[HSE06] hexagonal La2O3 [P-3m1], interstitial O, net spin 1 μB at charge +1 and 0 μB at charge 0 (remark: one charge is never the lowest (negative U); from an extrapolated curve; such values missed their lab check): Franck–Condon energy EFC in final charge state +1, from the ground-state geometry of initial charge state 0 = 1.12 eV, dimensionless Huang–Rhys coupling constant S for the defect relaxing in charge state +1 from its charge 0 geometry = 42
[HISS] alpha-quartz SiO2 [P3_221, No. 154], complex of a phosphorus atom occupying a silicon lattice site and a phosphorus atom occupying a silicon lattice site, M_tot = 0 μ_B at q = +2, M_tot = 1 μ_B at q = +1 (remark: one charge is never the lowest (negative U); the pair isn't bound at some charges; such values missed their lab check): Franck–Condon energy EFC in final charge state +2, from the ground-state geometry of initial charge state +1 = 4.10 eV
[r2SCAN] wurtzite AlN [P6_3mc, No. 186], osmium atom occupying an aluminum lattice site, M_tot = 1 μ_B at q = 0, M_tot = 2 μ_B at q = -1 (remark: such values missed their lab check): Franck–Condon energy EFC in final charge state 0, from the ground-state geometry of initial charge state -1 = 0.66 eV, dimensionless Huang–Rhys coupling constant S for the defect relaxing in charge state 0 from its charge -1 geometry = 9.5, ħΩ (charge 0, 0/-1 configuration coordinate) = 60 meV, Franck–Condon energy EFC in final charge state -1, from the ground-state geometry of initial charge state 0 = 0.66 eV, dimensionless Huang–Rhys coupling constant S for the defect relaxing in charge state -1 from its charge 0 geometry = 9.8, ħΩ (charge -1, 0/-1 configuration coordinate) = 57 meV
[r2SCAN] monoclinic HfO2 [P21/c], Mg on Hf's site next to Ti on Hf's site, net spin 0 μB at charge -2 and 1 μB at charge -3 (remark: the pair isn't bound at some charges; such values missed their lab check): Franck–Condon energy EFC in final charge state -2, from the ground-state geometry of initial charge state -3 = 0.93 eV, dimensionless Huang–Rhys coupling constant S for the defect relaxing in charge state -2 from its charge -3 geometry = 16, ħΩ (charge -2, -2/-3 configuration coordinate) = 50 meV, Franck–Condon energy EFC in final charge state -3, from the ground-state geometry of initial charge state -2 = 0.88 eV, dimensionless Huang–Rhys coupling constant S for the defect relaxing in charge state -3 from its charge -2 geometry = 16, ħΩ (charge -3, -2/-3 configuration coordinate) = 48 meV
[HSE06] diamond cubic Si [Fd-3m], Au on Si's site next to Bi on Si's site, net spin 0 μB at charge 0 and 1 μB at charge -1 (remark: the spin is unsure; such values missed their lab check): Franck–Condon energy EFC in final charge state 0, from the ground-state geometry of initial charge state -1 = 0.11 eV, dimensionless Huang–Rhys coupling constant S for the defect relaxing in charge state 0 from its charge -1 geometry = 8.3, ħΩ (charge 0, 0/-1 configuration coordinate) = 13 meV, Franck–Condon energy EFC in final charge state -1, from the ground-state geometry of initial charge state 0 = 0.11 eV, dimensionless Huang–Rhys coupling constant S for the defect relaxing in charge state -1 from its charge 0 geometry = 8.7, ħΩ (charge -1, 0/-1 configuration coordinate) = 13 meV
[HSE06] cubic ZnSe, selenium vacancy, M_tot = 0 μ_B at q = +2, M_tot = 1 μ_B at q = +1 (remark: one charge is never the lowest (negative U); from an extrapolated curve; such values missed their lab check): Franck–Condon energy EFC in final charge state +1, from the ground-state geometry of initial charge state +2 = 0.76 eV
[r2SCAN] zinc-blende AlAs [F-43m], interstitial H, net spin 1 μB at charge 0 and 0 μB at charge -1 (remark: one charge is never the lowest (negative U); from an extrapolated curve; such values missed their lab check): Franck–Condon energy EFC in final charge state 0, from the ground-state geometry of initial charge state -1 = 0.64 eV, dimensionless Huang–Rhys coupling constant S for the defect relaxing in charge state 0 from its charge -1 geometry = 30
[HSE06] zincblende GaAs [F-43m, No. 216], complex of a sulfur atom occupying an arsenic lattice site and hydrogen at an interstitial site, M_tot = 0 μ_B at q = +2, M_tot = 1 μ_B at q = +1, metastable state at q = +2 (remark: one charge is never the lowest (negative U); the pair isn't bound at some charges; such values missed their lab check): Franck–Condon energy EFC in final charge state +2, from the ground-state geometry of initial charge state +1 = 0.84 eV, dimensionless Huang–Rhys coupling constant S for the defect relaxing in charge state +2 from its charge +1 geometry = 30, ħΩ (charge +2, +2/+1 configuration coordinate) = 28 meV, Franck–Condon energy EFC in final charge state +1, from the ground-state geometry of initial charge state +2 = 0.56 eV, dimensionless Huang–Rhys coupling constant S for the defect relaxing in charge state +1 from its charge +2 geometry = 23, ħΩ (charge +1, +2/+1 configuration coordinate) = 24 meV
[HSE06] rhombohedral LaAlO3 [R-3c, No. 167], aluminum vacancy, M_tot = 1 μ_B at q = -2, M_tot = 0 μ_B at q = -3 (remark: one charge is never the lowest (negative U); such values missed their lab check): Franck–Condon energy EFC in final charge state -2, from the ground-state geometry of initial charge state -3 = 0.80 eV, dimensionless Huang–Rhys coupling constant S for the defect relaxing in charge state -2 from its charge -3 geometry = 24, ħΩ (charge -2, -2/-3 configuration coordinate) = 24 meV, Franck–Condon energy EFC in final charge state -3, from the ground-state geometry of initial charge state -2 = 1.47 eV, dimensionless Huang–Rhys coupling constant S for the defect relaxing in charge state -3 from its charge -2 geometry = 44, ħΩ (charge -3, -2/-3 configuration coordinate) = 29 meV
[DD-r²SCAN] rutile TiO2 [P4_2/mnm, No. 136], mercury atom occupying a titanium lattice site, M_tot = 1 μ_B at q = +1, M_tot = 0 μ_B at q = 0 (remark: one charge is never the lowest (negative U); depends on the cell's size; such values missed their lab check): Franck–Condon energy EFC in final charge state +1, from the ground-state geometry of initial charge state 0 = 0.85 eV, dimensionless Huang–Rhys coupling constant S for the defect relaxing in charge state +1 from its charge 0 geometry = 20, ħΩ (charge +1, +1/0 configuration coordinate) = 35 meV, Franck–Condon energy EFC in final charge state 0, from the ground-state geometry of initial charge state +1 = 0.91 eV, dimensionless Huang–Rhys coupling constant S for the defect relaxing in charge state 0 from its charge +1 geometry = 21, ħΩ (charge 0, +1/0 configuration coordinate) = 35 meV
[HSE06] rutile SnO2, native oxygen interstitial, M_tot = 1 μ_B at q = +1, M_tot = 0 μ_B at q = 0 (remark: such values missed their lab check): Franck–Condon energy EFC in final charge state +1, from the ground-state geometry of initial charge state 0 = 1.32 eV, dimensionless Huang–Rhys coupling constant S for the defect relaxing in charge state +1 from its charge 0 geometry = 50, ħΩ (charge +1, +1/0 configuration coordinate) = 22 meV, Franck–Condon energy EFC in final charge state 0, from the ground-state geometry of initial charge state +1 = 1.71 eV, dimensionless Huang–Rhys coupling constant S for the defect relaxing in charge state 0 from its charge +1 geometry = 54, ħΩ (charge 0, +1/0 configuration coordinate) = 28 meV
[DD-r²SCAN] alpha-Al2O3 [R-3c, No. 167], bismuth atom occupying an aluminum lattice site, M_tot = 0 μ_B at q = +2, M_tot = 1 μ_B at q = +1 (remark: such values missed their lab check): Franck–Condon energy EFC in final charge state +2, from the ground-state geometry of initial charge state +1 = 1.52 eV, dimensionless Huang–Rhys coupling constant S for the defect relaxing in charge state +2 from its charge +1 geometry = 33, ħΩ (charge +2, +2/+1 configuration coordinate) = 38 meV, Franck–Condon energy EFC in final charge state +1, from the ground-state geometry of initial charge state +2 = 1.70 eV, dimensionless Huang–Rhys coupling constant S for the defect relaxing in charge state +1 from its charge +2 geometry = 37, ħΩ (charge +1, +2/+1 configuration coordinate) = 39 meV
[HISS] rocksalt MgO, platinum atom occupying a magnesium lattice site, M_tot = 1 μ_B at q = -1, M_tot = 0 μ_B at q = -2 (remark: such values missed their lab check): Franck–Condon energy EFC in final charge state -1, from the ground-state geometry of initial charge state -2 = 2.54 eV, Franck–Condon energy EFC in final charge state -2, from the ground-state geometry of initial charge state -1 = 2.17 eV
[r2SCAN] diamond (C), beryllium–vacancy pair, M_tot = 1 μ_B at q = -1, M_tot = 2 μ_B at q = -2 (remark: such values missed their lab check): Franck–Condon energy EFC in final charge state -1, from the ground-state geometry of initial charge state -2 = 0.09 eV, dimensionless Huang–Rhys coupling constant S for the defect relaxing in charge state -1 from its charge -2 geometry = 1.8, ħΩ (charge -1, -1/-2 configuration coordinate) = 52 meV, Franck–Condon energy EFC in final charge state -2, from the ground-state geometry of initial charge state -1 = 0.12 eV, dimensionless Huang–Rhys coupling constant S for the defect relaxing in charge state -2 from its charge -1 geometry = 1.9, ħΩ (charge -2, -1/-2 configuration coordinate) = 61 meV
[r2SCAN] zincblende GaP, iridium atom occupying a gallium lattice site, M_tot = 3 μ_B at q = -1, M_tot = 2 μ_B at q = -2 (remark: the spin is unsure; such values missed their lab check): Franck–Condon energy EFC in final charge state -1, from the ground-state geometry of initial charge state -2 = 0.19 eV, dimensionless Huang–Rhys coupling constant S for the defect relaxing in charge state -1 from its charge -2 geometry = 12, ħΩ (charge -1, -1/-2 configuration coordinate) = 15 meV, Franck–Condon energy EFC in final charge state -2, from the ground-state geometry of initial charge state -1 = 0.18 eV, dimensionless Huang–Rhys coupling constant S for the defect relaxing in charge state -2 from its charge -1 geometry = 11, ħΩ (charge -2, -1/-2 configuration coordinate) = 15 meV
[HSE06] cubic InP [F-43m, No. 216], tungsten atom occupying an indium lattice site, M_tot = 2 μ_B at q = +1, M_tot = 1 μ_B at q = 0 (remark: such values missed their lab check): Franck–Condon energy EFC in final charge state +1, from the ground-state geometry of initial charge state 0 = 0.09 eV, dimensionless Huang–Rhys coupling constant S for the defect relaxing in charge state +1 from its charge 0 geometry = 4.5, ħΩ (charge +1, +1/0 configuration coordinate) = 17 meV, Franck–Condon energy EFC in final charge state 0, from the ground-state geometry of initial charge state +1 = 0.09 eV, dimensionless Huang–Rhys coupling constant S for the defect relaxing in charge state 0 from its charge +1 geometry = 4.4, ħΩ (charge 0, +1/0 configuration coordinate) = 17 meV
[HSE06] 4H-SiC, complex of a carbon vacancy and hydrogen at an interstitial site, at a hexagonal (h) C lattice site, total spin moment 1 μB in the +2 charge state and 0 μB in the +1 charge state, a metastable rather than ground state in the +1 charge state (remark: one charge is never the lowest (negative U); such values missed their lab check): Franck–Condon energy EFC in final charge state +2, from the ground-state geometry of initial charge state +1 = 0.71 eV, dimensionless Huang–Rhys coupling constant S for the defect relaxing in charge state +2 from its charge +1 geometry = 17, ħΩ (charge +2, +2/+1 configuration coordinate) = 38 meV, Franck–Condon energy EFC in final charge state +1, from the ground-state geometry of initial charge state +2 = 0.64 eV, dimensionless Huang–Rhys coupling constant S for the defect relaxing in charge state +1 from its charge +2 geometry = 14, ħΩ (charge +1, +2/+1 configuration coordinate) = 41 meV
[DD-r²SCAN] beta-Si3N4 [P6_3/m, No. 176], complex of a silicon vacancy and hydrogen at an interstitial site, M_tot = 0 μ_B at q = -1, M_tot = 1 μ_B at q = -2, metastable state at q = -2 (remark: a lower electronic state was found; one charge is never the lowest (negative U); such values missed their lab check): Franck–Condon energy EFC in final charge state -1, from the ground-state geometry of initial charge state -2 = 2.54 eV, Franck–Condon energy EFC in final charge state -2, from the ground-state geometry of initial charge state -1 = 3.41 eV
[HSE06] zincblende ZnS, gold atom occupying a zinc lattice site, M_tot = 1 μ_B at q = 0, M_tot = 0 μ_B at q = -1 (remark: such values missed their lab check): Franck–Condon energy EFC in final charge state 0, from the ground-state geometry of initial charge state -1 = 0.29 eV, dimensionless Huang–Rhys coupling constant S for the defect relaxing in charge state 0 from its charge -1 geometry = 25, ħΩ (charge 0, 0/-1 configuration coordinate) = 9 meV, Franck–Condon energy EFC in final charge state -1, from the ground-state geometry of initial charge state 0 = 0.32 eV, dimensionless Huang–Rhys coupling constant S for the defect relaxing in charge state -1 from its charge 0 geometry = 27, ħΩ (charge -1, 0/-1 configuration coordinate) = 10 meV
[r2SCAN] fluorite CaF2, sodium atom occupying a calcium lattice site, M_tot = 2 μ_B at q = +1, M_tot = 1 μ_B at q = 0 (remark: one charge would lose its carrier to a band; from an extrapolated curve; such values missed their lab check): Franck–Condon energy EFC in final charge state +1, from the ground-state geometry of initial charge state 0 = 1.50 eV, dimensionless Huang–Rhys coupling constant S for the defect relaxing in charge state +1 from its charge 0 geometry = 43
[HISS] β-Ga2O3, complex of a fluorine atom occupying an oxygen lattice site and a gallium vacancy, mean bond lengths 1.84 Å to the 4 O neighbours of the Ga site and 1.91 Å to the 3 Ga neighbours of the O site, net magnetization 3 μB at charge +1 and 2 μB at charge 0, metastable configuration of charge +1 (remark: such values missed their lab check): Franck–Condon energy EFC in final charge state +1, from the ground-state geometry of initial charge state 0 = 1.34 eV, dimensionless Huang–Rhys coupling constant S for the defect relaxing in charge state +1 from its charge 0 geometry = 37, ħΩ (charge +1, +1/0 configuration coordinate) = 31 meV, Franck–Condon energy EFC in final charge state 0, from the ground-state geometry of initial charge state +1 = 1.65 eV, dimensionless Huang–Rhys coupling constant S for the defect relaxing in charge state 0 from its charge +1 geometry = 44, ħΩ (charge 0, +1/0 configuration coordinate) = 33 meV
[HISS] monoclinic ZrO2 [P2_1/c, No. 14], tin atom occupying a zirconium lattice site, M_tot = 0 μ_B at q = 0, M_tot = 1 μ_B at q = -1 (remark: one charge is never the lowest (negative U); from an extrapolated curve; such values missed their lab check): Franck–Condon energy EFC in final charge state -1, from the ground-state geometry of initial charge state 0 = 1.09 eV, dimensionless Huang–Rhys coupling constant S for the defect relaxing in charge state -1 from its charge 0 geometry = 23
[HISS] HfZrO4 [Pc], Y on Zr's site next to a vacancy of O, on the O site with 1 Hf + 2 Zr neighbours at a mean 2.11 Å, net spin 0 μB at charge +1 and 1 μB at charge 0 (remark: such values missed their lab check): Franck–Condon energy EFC in final charge state +1, from the ground-state geometry of initial charge state 0 = 1.25 eV, dimensionless Huang–Rhys coupling constant S for the defect relaxing in charge state +1 from its charge 0 geometry = 37, ħΩ (charge +1, +1/0 configuration coordinate) = 29 meV, Franck–Condon energy EFC in final charge state 0, from the ground-state geometry of initial charge state +1 = 1.28 eV, dimensionless Huang–Rhys coupling constant S for the defect relaxing in charge state 0 from its charge +1 geometry = 36, ħΩ (charge 0, +1/0 configuration coordinate) = 30 meV
[HISS] sinoite (Si2N2O), phosphorus atom occupying a silicon lattice site, M_tot = 0 μ_B at q = -1, M_tot = 1 μ_B at q = -2 (remark: it has rearranged away from the named sites; one charge is never the lowest (negative U); from an extrapolated curve; such values missed their lab check): Franck–Condon energy EFC in final charge state -2, from the ground-state geometry of initial charge state -1 = 2.51 eV